Simulation summary

## Ga4 In4 Mg1 in #139, neutral helium interstitial defect (He<sub>i</sub>), 27-atom supercell, referenced to the pure elements
r2SCAN+SOC results
remark: doubtful: it includes the strain energy of another functional's geometry
E<sub>f</sub>: 2.43 eV

## Se6 Te1 Zn7 in #44, neutral zinc vacancy defect (Vac<sub>Zn</sub>) (site 3 of 4), 28-atom supercell, referenced to the pure elements
r2SCAN+rVV10 results
E<sub>f</sub>: 2.80 eV

## Al1 Mo1 V6 in #200
BEEF-vdW results
electronic density of states near the Fermi level (within about 0.4 eV): 1.131 states/eV per atom

## Hf1 Ni1 Si3 Ti1(010) in #38, 5.6 Å thick
r2SCAN results
workfunction: 4.46 eV

## ScOCl in Pmmn, sheet, 3 layers
LDA results
cleavage energy: 0.16 J/m^2

## Co3NiCu2 in P-6m2, (11-20) surface, 4.9 Å film
HSE06 results
largest on-site spin moment: 2.068 Bohr magnetons

## Ti<sub>2</sub>AlN MAX phase, hydrogen dopant on a nitrogen site (H<sub>N</sub>), substituted fraction x = 1/8
HISS results
electronic density of states near the Fermi level (within about 0.4 eV): 0.354 states/eV per atom

## La1 Ru2 Sb2, (101) film, slab thickness of about 8 Å, indexed in the ordered cell, Sb atoms nearest the surface replaced with As
MS0 results
net magnetic moment μ: 0.19 μB/atom